Computed values

formula & space group & case & theory & bulk modulus B [GPa] \\
\hline
Sr$_2$BiAlO$_6$ & P2$_1$/c, No. 14 & - & DFT-r2SCAN & 153 \\
VCr2B4 & Immm & no spin & DFT-r2SCAN & 312 \\